Crystal  Symmetry  Case  Method  Remark  Result
boron arsenide  F-43m, cubic  Si_B at the (111) CTB, rotational twin, charge state +1  PBEsol on rescaled r2SCAN geometries (VASP)  not checked against measurements; uncertain by about 0.005 eV from the potential step across the fault  segregation energy (on the site nearest the fault plane, negative if bound, from the side of the polar fault on which the guest's energy is lower) -0.056 eV
silicon carbide  P63mc, hexagonal  substitutional P on the Si site at the (4,1) stacking fault on the (0001) plane, polytype 4H, Zhdanov numbers along the outward normal of the Si face, net charge +1  HSE06 on r2SCAN geometries (VASP)  not checked against measurements; uncertain by about 0.005 eV from the potential step across the fault  segregation energy (on the site nearest the fault plane, negative if bound, from the bulk's cubic site, from the side of the polar fault on which the guest's energy is lower) 0.103 eV; segregation energy (on the lowest site near the fault, negative if bound, from the bulk's cubic site, from the side of the polar fault on which the guest's energy is lower) -0.004 eV